compound	space group	system	functional	remark	²⁹Si isotropic hyperfine coupling constant [MHz]	b(²⁹Si) (A∥ = a + 2b) [MHz]
4H-carborundum	P6₃mc, hexagonal	fluorine atom occupying a carbon lattice site neighboring a vanadium atom occupying a silicon lattice site, 4H polytype, charge +3, spin 1/2, on the quasi-cubic site of C and the quasi-cubic site of Si, about C1 symmetry, nucleus: Si with 4 C at 1.86 to 1.90 Å, 3.23 Å from the atom with the most spin	HSE06	the isotropic part lacks core polarization	-10.2	-0.71
diamond cubic Si	Fd-3m	Ga on Si's site next to interstitial Mn, charge +1, spin 5/2, about C3v symmetry, nucleus: Si with 4 Si at 2.34 to 2.42 Å and 1 Mn at 2.52 Å, 2.52 Å from the atom with the most spin, mean of 3 alike	DD-PBE0 on HSE06 geometries	the isotropic part lacks core polarization	4.00	0.95